DFT results

harmonic transition-state theory on RPBE//rev-vdW-DF2 predicts that the reaction CF3C(O)2CHC(CF3)O* → hfac* + O* on Ir(211) (hfac: hexafluoroacetylacetonate) has a log10 of the forward rate constant in s⁻¹ (200 °C) of 2.0, a log10 of the forward rate constant in s⁻¹ (300 °C) of 4.0, a log10 of the forward rate constant in s⁻¹ (400 °C) of 5.4 and a log10 of the backward rate constant in s⁻¹ (300 °C, per site at unit coverages) of -8.0. harmonic transition-state theory on r2SCAN+rVV10//rev-vdW-DF2 gives BH* → B* + H* on B-precovered Mo(110) (23.2 B atoms/nm²) (1.12 nm² of surface per periodic cell) (remark: the same calculation in rev-vdW-DF2 missed its lab check on clean surfaces' barriers) a log10 of the forward rate constant in s⁻¹ (200 °C) of 11.9, a log10 of the forward rate constant in s⁻¹ (300 °C) of 12.1, a log10 of the forward rate constant in s⁻¹ (400 °C) of 12.2 and a log10 of the backward rate constant in s⁻¹ (300 °C, per site at unit coverages) of 7.2. harmonic transition-state theory on r2SCAN+rVV10//rev-vdW-DF2 predicts that the reaction CH3C(C)CHC(C)CH* + O* → CH3C(C)CHC(C)C* + OH* on Ru(0001) (remark: the same calculation in rev-vdW-DF2 missed its lab check on barriers) has a log10 of the forward rate constant in s⁻¹ (200 °C, per site at unit coverages) of -5.3, a log10 of the forward rate constant in s⁻¹ (300 °C, per site at unit coverages) of -2.1, a log10 of the forward rate constant in s⁻¹ (400 °C, per site at unit coverages) of 0.2 and a log10 of the backward rate constant in s⁻¹ (300 °C, per site at unit coverages) of 4.2. harmonic transition-state theory on rev-vdW-DF2 predicts that the reaction CH2C* → CH2* + C* on Si-terminated IrSi(011) (axes b < a < c) (remark: this method missed its lab check on barriers; the barrier may be too low, as DFT didn't follow the whole path) has a log10 of the forward rate constant in s⁻¹ (200 °C) of -7.6, a log10 of the forward rate constant in s⁻¹ (300 °C) of -4.0, a log10 of the forward rate constant in s⁻¹ (400 °C) of -1.4 and a log10 of the backward rate constant in s⁻¹ (300 °C, per site at unit coverages) of 5.5. harmonic transition-state theory on rev-vdW-DF2 gives the reaction CH3CH(CH2)OH* → CH3CH(CH)OH* + H* on Co(0001) (remark: this method missed its lab check on barriers) a log10 of the forward rate constant in s⁻¹ (200 °C) of 9.9, a log10 of the forward rate constant in s⁻¹ (300 °C) of 10.5, a log10 of the forward rate constant in s⁻¹ (400 °C) of 10.9 and a log10 of the backward rate constant in s⁻¹ (300 °C, per site at unit coverages) of 7.8. harmonic transition-state theory on RPBE//rev-vdW-DF2 predicts that the reaction Ti(C6H6)2* → Ti(cyclo[CCHCHCHCHCH])(C6H6)* + H* on Si-terminated C54-TiSi2(111) (remark: the reactant is unbound in this method, so this means little) has a log10 of the forward rate constant in s⁻¹ (200 °C) of 5.9, a log10 of the forward rate constant in s⁻¹ (300 °C) of 7.1 and a log10 of the forward rate constant in s⁻¹ (400 °C) of 7.9. harmonic transition-state theory on rev-vdW-DF2 gives the reaction H2O* + I* → HI* + OH* on Al/Sc-terminated Al3Sc(111) (remark: this method missed its lab check on barriers) a log10 of the forward rate constant in s⁻¹ (200 °C, per site at unit coverages) of 2.4, a log10 of the forward rate constant in s⁻¹ (300 °C, per site at unit coverages) of 3.8, a log10 of the forward rate constant in s⁻¹ (400 °C, per site at unit coverages) of 4.8 and a log10 of the backward rate constant in s⁻¹ (300 °C, per site at unit coverages) of 9.2. harmonic transition-state theory on optB88-vdW//rev-vdW-DF2 gives HCO* → CH* + O* on Rh(111) (remark: the same calculation in rev-vdW-DF2 missed its lab check on barriers) a log10 of the forward rate constant in s⁻¹ (200 °C) of -0.9, a log10 of the forward rate constant in s⁻¹ (300 °C) of 1.5, a log10 of the forward rate constant in s⁻¹ (400 °C) of 3.2 and a log10 of the backward rate constant in s⁻¹ (300 °C, per site at unit coverages) of -1.5.